CdSnF6 (space group R-3) by DFT (r2SCAN) → D_calc 4.78 g/cm^3, energy relative to the most stable decomposition products -72 meV/atom, cohesive energy per atom 3.85 eV/atom
ordered Sn0.5Ge0.5O2 (space group P2_1/c, No. 14) by r²SCAN+rVV10 → D_calc 6.69 g/cm^3, energy relative to the most stable decomposition products 34 meV/atom, cohesive energy per atom 5.05 eV/atom
lithium aluminum disulfide (LiAlS2) (space group Pna2_1, No. 33) by DFT (r2SCAN) → D_calc 2.05 g/cm^3, energy relative to the most stable decomposition products -93 meV/atom, cohesive energy per atom 4.24 eV/atom
MgMoB4 (space group P6/mmm, No. 191) by DFT (r2SCAN) → D_calc 5.00 g/cm^3, energy relative to the most stable decomposition products 33 meV/atom, cohesive energy per atom 5.67 eV/atom, electronic DOS g(EF) 0.16 per eV per atom
NaYSe2 (space group R-3m) by r²SCAN+rVV10 → D_calc 4.45 g/cm^3, cohesive energy per atom 4.71 eV/atom
TaNbC2 (space group R-3m) by DFT (r2SCAN) → D_calc 11.06 g/cm^3, energy relative to the most stable decomposition products 18 meV/atom, cohesive energy per atom 8.07 eV/atom, electronic DOS g(EF) 0.33 per eV per atom
ferroelectric lithium tantalate by r²SCAN+rVV10 → D_calc 7.53 g/cm^3, energy relative to the most stable decomposition products -38 meV/atom, cohesive energy per atom 6.68 eV/atom; vs expt.: density = 7450 kg/m³, or 7.45 g/cm³ (single crystal, trigonal 3m)
ErBe2Si2 (space group I4/mmm, No. 139) by DFT (r2SCAN) → D_calc 5.55 g/cm^3, electronic DOS g(EF) 0.332 per eV per atom
CaIrP (space group Pnma, No. 62) by DFT (r2SCAN) → D_calc 8.54 g/cm^3, energy relative to the most stable decomposition products 199 meV/atom, cohesive energy per atom 5.13 eV/atom, electronic DOS g(EF) 0.35 per eV per atom
CaAgSb (space group P4/nmm, No. 129) by r²SCAN+rVV10 → D_calc 5.97 g/cm^3, energy relative to the most stable decomposition products 28 meV/atom, cohesive energy per atom 3.50 eV/atom, electronic DOS g(EF) 0.05 per eV per atom
KAu(IO3)4 (space group C2, No. 5) by DFT (r2SCAN) → D_calc 5.31 g/cm^3, energy relative to the most stable decomposition products -6 meV/atom, cohesive energy per atom 2.87 eV/atom
ScSn2 (space group I4_1/amd, No. 141) by DFT (r2SCAN) → D_calc 6.64 g/cm^3, cohesive energy per atom 3.99 eV/atom, electronic DOS g(EF) 0.475 per eV per atom
La2MgO4 (space group Cmce, No. 64) by DFT (r2SCAN) → D_calc 6.32 g/cm^3, energy relative to the most stable decomposition products 35 meV/atom, cohesive energy per atom 6.44 eV/atom
NaAcS2 (space group P2/m) by DFT-PBEsol → D_calc 4.89 g/cm^3
RaNi12B6 (space group Cmc2_1, No. 36) by DFT (r2SCAN) → D_calc 8.24 g/cm^3, energy relative to the most stable decomposition products -4 meV/atom, cohesive energy per atom 5.25 eV/atom, electronic DOS g(EF) 0.38 per eV per atom
L21 ScCu2Al by DFT-PBE → D_calc 5.52 g/cm^3, energy relative to the most stable decomposition products -39 meV/atom, cohesive energy per atom 4.07 eV/atom, electronic DOS g(EF) 0.40 per eV per atom